Computed values

PBE run on cubic Fe3 Si1(111) surface in Pm-3m, thickness t = 8.3 Å finished: DOS near E_F (about ±0.2 eV) = 0.667 states/eV per atom, spin polarization near the Fermi level = -46.88 %, highest spin magnetic moment among all atomic sites = 2.278 μB